r2SCAN+rVV10, with faces that a learned potential relaxed and DFT didn't predicts that CsMn2Se3 (space group Cmcm) has a formation energy of a 5 nm particle, from slabs that a learned potential relaxed and DFT didn't of -0.940 eV per atom.
r2SCAN, with faces that a learned potential relaxed and DFT didn't predicts that GaNd5Ge2O13 (space group No. 11) has a formation energy of a 5 nm particle, from slabs that a learned potential relaxed and DFT didn't of -2.878 eV per atom.
r2SCAN+rVV10, with faces that a learned potential relaxed and DFT didn't predicts that Bi7LaS12 (space group No. 11) (face: (2 0 -1)) has a formation energy of a 5 nm particle, from slabs that a learned potential relaxed and DFT didn't of -0.612 eV per atom.
r2SCAN+rVV10, with faces that a learned potential relaxed and DFT didn't predicts that KVTeO5 (space group P21/c) has a formation energy of a 5 nm particle, from slabs that a learned potential relaxed and DFT didn't of -1.993 eV per atom.
PBEsol, with faces that a learned potential relaxed and DFT didn't gives AlTa3 (space group No. 223) a formation energy of a 5 nm particle, from slabs that a learned potential relaxed and DFT didn't of 0.217 eV per atom.
r2SCAN+rVV10, with faces that a learned potential relaxed and DFT didn't predicts that Ir3Cs2Sb3 (space group No. 193) (face: (0 0 1)) has a formation energy of a 5 nm particle, from slabs that a learned potential relaxed and DFT didn't of 0.071 eV per atom.
r2SCAN, with faces that a learned potential relaxed and DFT didn't gives Ti12SiO4N12 (space group No. 217) (face: (1 0 0)) a formation energy of a 5 nm particle, from slabs that a learned potential relaxed and DFT didn't of -1.971 eV per atom.
r2SCAN, with faces that a learned potential relaxed and DFT didn't predicts that Ga2ZnGeAs4 (space group No. 82) has a formation energy of a 5 nm particle, from slabs that a learned potential relaxed and DFT didn't of -0.168 eV per atom.
r2SCAN, with faces that a learned potential relaxed and DFT didn't gives alpha-TiY2O5 a formation energy of a 5 nm particle, from slabs that a learned potential relaxed and DFT didn't of -3.606 eV per atom.
r2SCAN+rVV10, with faces that a learned potential relaxed and DFT didn't gives Cs2Au3Sb3 (space group C2) a formation energy of a 5 nm particle, from slabs that a learned potential relaxed and DFT didn't of -0.217 eV per atom.
r2SCAN+rVV10, with faces that a learned potential relaxed and DFT didn't predicts that Ga5KGe3Si12Se4 (space group No. 164) has a formation energy of a 5 nm particle, from slabs that a learned potential relaxed and DFT didn't of -0.130 eV per atom.
r2SCAN+rVV10, with faces that a learned potential relaxed and DFT didn't predicts that SnIn6CdP8 (space group No. 216) has a formation energy of a 5 nm particle, from slabs that a learned potential relaxed and DFT didn't of -0.104 eV per atom.
PBEsol, with faces that a learned potential relaxed and DFT didn't predicts that ScNaTe (space group No. 139) has a formation energy of a 5 nm particle, from slabs that a learned potential relaxed and DFT didn't of -0.656 eV per atom.
r2SCAN+rVV10, with faces that a learned potential relaxed and DFT didn't predicts that MgSi30As34 (space group C2/m) has a formation energy of a 5 nm particle, from slabs that a learned potential relaxed and DFT didn't of 0.014 eV per atom.
r2SCAN+rVV10, with faces that a learned potential relaxed and DFT didn't gives Hf2CsGeTe2 (space group No. 194) (face: (0 0 1)) a formation energy of a 5 nm particle, from slabs that a learned potential relaxed and DFT didn't of -0.836 eV per atom.
r2SCAN+rVV10, with faces that a learned potential relaxed and DFT didn't gives Ti6Ga2C3Bi2 (space group No. 164) a formation energy of a 5 nm particle, from slabs that a learned potential relaxed and DFT didn't of -0.614 eV per atom.